{"compound": "TiN", "space_group": "Fm-3m", "system": "Co migration by the vacancy mechanism, on N's site, paired with a vacancy of N", "method": "r2SCAN", "remark": "not checked against measurements; activation energies built on it missed their lab check", "barrier to long-range 3D migration [eV]": 2.67, "E_saddle,max (solute hops) − E_min (solute–vacancy pair) [eV]": 1.00}
{"compound": "the Rh vacancy on Si-terminated B20 RhSi(111)", "system": "ideal cut, lowest-energy termination", "method": "PBEsol", "remark": "the same calculation in r2SCAN missed its lab check on pure metals' adatoms; a lower path may exist; this ideal face wouldn't be stable in equilibrium", "migration energy barrier [eV]": 2.33, "total activation energy of diffusion (E_form + E_mig), stoichiometric crystal at 300 °C [eV]": 4.08}
{"compound": "TiSi2", "space_group": "Fddd", "system": "vacancy-mediated migration of Ge, on the Si sublattice, in a pair with one Si vacancy, cell setting with a < b < c", "method": "RPBE on r²SCAN geometries", "remark": "not checked against measurements; activation energies built on it missed their lab check", "in-plane migration barrier, (001) plane [eV]": 0.58, "upper bound on the 3D migration barrier [eV]": 0.74, "E_saddle,max (solute hops) − E_min (solute–vacancy pair) [eV]": 0.45}
{"compound": "Ta", "space_group": "Im-3m", "system": "vacancy-mediated migration of Cu, occupying the Ta lattice site, associated with a missing Ta atom", "method": "PBEsol on r²SCAN geometries", "remark": "not checked against measurements", "barrier to long-range 3D migration [eV]": 1.04, "E_saddle,max (solute hops) − E_min (solute–vacancy pair) [eV]": 1.04, "binding energy of the solute–vacancy pair (positive values mean binding) [eV]": 0.39}
{"compound": "cassiterite (SnO2)", "system": "V_Sn-mediated Si_Sn diffusion, path: the lowest for long-range travel along one line, charge -4", "method": "HSE06", "remark": "not checked against measurements", "migration energy barrier [eV]": 2.32}
{"compound": "Ta2N", "space_group": "P-31m", "system": "vacancy-mediated migration of Li, occupying the Ta lattice site, associated with a missing Ta atom", "method": "PBEsol on r²SCAN geometries", "remark": "not checked against measurements; activation energies built on it missed their lab check", "in-plane migration barrier, (001) plane [eV]": 3.56, "upper bound on the 3D migration barrier [eV]": 3.97, "E_saddle,max (solute hops) − E_min (solute–vacancy pair) [eV]": 1.43}
{"compound": "CoSi2", "space_group": "Fm-3m", "system": "Mg migration by the interstitial mechanism", "method": "PBEsol on r²SCAN geometries", "remark": "not checked against measurements", "barrier to long-range 3D migration [eV]": 2.59, "transition-state solution energy of Mg, highest saddle, vs. elemental bulk Mg [eV]": 3.98}
{"compound": "w-AlN", "system": "migration of the Mo interstitial, path: the lowest for long-range travel within one plane, charge +2", "method": "PBEsol", "remark": "not checked against measurements", "migration energy barrier [eV]": 2.17, "migration volume (positive if pressure raises the barrier) [Å³]": 0.5}
{"compound": "Mo5Si3", "space_group": "I4/mcm", "system": "Si-site vacancy", "method": "r2SCAN", "remark": "this method missed its lab check on diffusion in compounds; a lower path may exist", "migration barrier in the basal plane [eV]": 5.75, "Q⊥c (formation plus migration), stoichiometric crystal at 300 °C [eV]": 7.27}
{"compound": "ZrN", "space_group": "Fm-3m", "system": "vacancy-mediated migration of Mn, occupying the N lattice site, associated with a missing N atom", "method": "RPBE on r²SCAN geometries", "remark": "not checked against measurements; activation energies built on it missed their lab check", "barrier to long-range 3D migration [eV]": 2.22, "E_saddle,max (solute hops) − E_min (solute–vacancy pair) [eV]": 1.30}
{"compound": "TiTaN2", "space_group": "I41/amd", "system": "vacancy-mediated migration of Ni, ordered alloy, substitutional on the N site, paired with a N vacancy", "method": "r2SCAN", "remark": "not checked against measurements; activation energies built on it missed their lab check", "in-plane migration barrier, (001) plane [eV]": 2.74, "upper bound on the 3D migration barrier [eV]": 2.83, "E_saddle,max (solute hops) − E_min (solute–vacancy pair) [eV]": 2.38}
{"compound": "Zr adatom on Al-terminated D023 Al3Zr(110)", "system": "non-reconstructed surface, lowest-γ termination", "method": "r2SCAN", "remark": "this method missed its lab check on pure metals' adatoms; its lowest form is Zr on Al's site plus Al adatom; a lower path may exist; uses lower magnetic states in which it wasn't relaxed", "hopping barrier across [-110] [eV]": 1.54, "effective diffusion barrier across [-110], formation energy plus migration barrier, stoichiometric crystal at 300 °C [eV]": 3.06, "hopping barrier across [-110] measured from the deepest metastable state on the hop path [eV]": 1.40}